Simulation summary

| compound | symmetry | case | theory | remark | result | lab value |
|---|---|---|---|---|---|---|
| HgGaAlO₄ (mercury gallium aluminum oxide) | Imma | - | hybrid DFT (HSE06) | - | calculated energy band gap 2.50 eV | - |
| Sc₄CSb₂ | I4/mmm | - | r2SCAN+rVV10 | - | enthalpy of formation -1.01 eV/atom | - |
| CaB₂C₂ | I4/mcm | - | HSE06 with spin-orbit coupling where it matters, at 300 K | - | conduction-band DOS effective mass from HSE06 1.00 m₀ | - |
| SnZn₇Mg₈Si₁₆As₃₂ | I4̄ | - | r2SCANh | - | magnetization M 0.00 μB/atom | - |
| stannite-type CdCu₂GeTe₄(001) surface | - | - | DFT (r2SCAN) | - | r2SCAN E_ads(H₂O, molecular) -0.37 eV | - |
| BaSrAuGe₃ (barium strontium gold germanide) | Fmmm | - | DFT (r2SCAN) | - | magnetization M 0.00 μB/atom | - |
| AgMg2GaTe4 | I-4 | (110) surface | DFT (r2SCAN) | - | γ_surf 0.56 J/m2 | - |
| Ag₂VO₆P | C2/m | - | DFT (r2SCAN) | - | ε∞ (r2SCAN) 4.59 | - |
| Nb3CP | Cmcm | (130) surface | DFT (r2SCAN) | - | WF 3.99 eV | - |
| Sc₂SnO₂ (scandium tin oxide) | I4/mmm | - | DFT (r2SCAN) | - | shear modulus G 33 GPa; modulus of elasticity 87 GPa | - |
| Zr₃IrN (zirconium iridium nitride) | Cmcm | neutral nitrogen monovacancy (V_N), nitrogen chemical potential at its upper limit | DFT (r2SCAN) | - | formation enthalpy 4.29 eV | - |
| Cr3C | Pnma | - | DFT (r2SCAN) | - | mass density 7.16 g/cm^3; energy above the convex hull of competing phases 113 meV atom⁻¹; cohesion energy 4.41 eV/atom; DOS(EF) 0.60 per eV per atom | - |
| Cu₂GeTe₂Se | Cc | - | DFT (r2SCAN) | - | shear modulus G 25 GPa; modulus of elasticity 66 GPa | - |
| HfMoO₄ (hafnium molybdenum oxide) | C2/m | - | DFT (r2SCAN) | - | magnetization M 0.00 μB/atom | - |
| Sc₃Si₅ (scandium silicide) | P6̄2m | - | DFT (r2SCAN) | - | enthalpy of formation -0.63 eV/atom | Sc3Si5 (AlB2 type, P6/mmm): formation enthalpy = -569 kJ/mol, or -0.737 eV/atom (298 K) |
| Li2MgGeO4 | Pc | (010) surface | DFT (r2SCAN) | - | ionization energy 5.82 eV | - |
| Mn7F16 | R-3 | - | r2SCAN+U | - | average volume per atom 13.6 Å³/atom | - |
| Sr₂₄CoIr₇O₄₈ (strontium cobalt iridium oxide) | P1̄ | - | hybrid DFT (HSE06) | - | calculated energy band gap 0.33 eV | - |
| AuIn₃O₆ (gold indium oxide) | P1̄ | - | hybrid DFT (HSE06) | - | calculated direct gap Eg^dir 2.94 eV; calculated energy gap including spin-orbit interaction 2.57 eV | - |
| PrIO5 | C2/c | (11-2) surface | DFT (r2SCAN) | - | γ_surf 0.61 J/m2 | - |
| Ga₄V₂O₉ (gallium vanadium oxide) | P3̄c1 | - | r2SCAN+U | - | max. atomic moment 1.53 Bohr magnetons; Js 0.00 T; energy gain of the FM state over the most stable alternative spin configuration -3 meV per magnetic atom | - |
| GdNa₃I₂Br₄ | P2₁/c | - | DFT (r2SCAN) | - | average volume per atom 32.8 Å³/atom | - |
| α-Fe₂O₃ | R3̄c | ion: Cu, by: interstitial, directions: 1 | a learned potential (on structures that it relaxed and DFT didn't) | - | MLIP migration barrier of interstitial Cu along the lowest-energy path 1.863 eV | - |
| Y-Cu compound Y₂Cu₃ | Cmce | (010) surface plane | DFT (r2SCAN) | on (010), next to Y | activation barrier Ea for dissociative adsorption of CH₄(g) calculated with the r2SCAN functional 0.782 eV; r²SCAN barrier height ΔE‡ for dissociating adsorbed CH₄ 0.94 eV; r2SCAN transition-state energy for CH₄ dissociation 0.78 eV | - |